Computed values

Task: estimate the DFT-HSE06 result for Ba1 Ga2 La2 O8 Pb1 (P-1, No. 2).
Answer: computed minimum direct energy gap 4.76 eV and computed SOC-corrected band gap 4.46 eV

Task: estimate the r2SCAN+rVV10 result for Be2 Po1 Te1 (P3m1, No. 156) (temperature: 300).
Answer: phonon thermal conductivity κph in the direction where it is highest, from the Boltzmann equation with r2SCAN at 300 K 43.66 W/m-K, r2SCAN-BTE orientationally averaged lattice thermal conductivity at 300 K in the isotopically pure limit 47.52 W/m-K, four-phonon scattering fraction for heat-carrying modes at 300 K from the Boltzmann transport equation with r2SCAN 9.5 %, cutoff MFP giving half of the total lattice thermal conductivity at 300 K by the BTE with the r2SCAN meta-GGA 127.1 nm, BTE-calculated LTC along the a axis at 300 K using r2SCAN 43.66 W/m-K and κph(300 K) parallel to b from the Peierls–Boltzmann equation at the r²SCAN level 43.66 W/m-K